{"formula": "tetragonal Ag1 Au3 La2 Si4", "sg": "#115", "case": "In_Au defect (5-fold site), 1 of 12 replaced", "xc": "GGA-PBEsol", "DOS within ~0.4 eV of EF [states/eV per atom]": 0.307}
{"formula": "trigonal Al3 Ir2", "sg": "#164", "case": "neutral Al_i defect, Al-rich environment, 45 atoms per supercell", "xc": "LAK", "remark": "doubtful: it includes the strain energy of another functional's geometry", "defect formation enthalpy ΔHf [eV]": -1.2}
{"formula": "tetragonal Mn1 Rh3 Zr4(110) slab", "sg": "#123", "case": "9.1 Å thick film", "xc": "r2SCAN+rVV10", "work function Φ [eV]": 4.1}
{"formula": "tetragonal Ni3 Pt2", "sg": "#139", "case": "Ga_Pt defect, 1 of 10 replaced", "xc": "r²SCAN", "DOS within ~0.4 eV of EF [states/eV per atom]": 1.050, "spin polarisation of the electronic states near the Fermi level [%]": -60.02, "net μ_spin per cell [μ_B]": 13.55, "maximum local spin moment [μ_B]": 0.852}